DFT results

We ran PBEsol+D3(BJ) on the Sn_{Te} defect in MgTe (F-43m, cubic) (sublattice concentration 1/27) and found that its total spin moment per cell is 2 μ_B and its maximum atom-resolved spin moment is 0.388 μ_B.